When Zr substituting for Ti in HfTiIr4Zn2 (P4/mmm) (1 in 4) is calculated with HSEsol (remark: doubtful), the D(E) averaged from about 0.4 eV below to about 0.4 eV above E<sub>F</sub> is 0.098 states/eV per atom.

We ran HSE06 hybrid DFT on a neutral O interstitial (O<sub>i</sub>) in tetragonal ZnAt<sub>2</sub> (No. 122) (cell size N<sub>atoms</sub> = 30) and found that its calculated largest E<sub>g</sub> near the Fermi energy is 2.324 eV and its calculated HOMO-LUMO gap is 2.324 eV.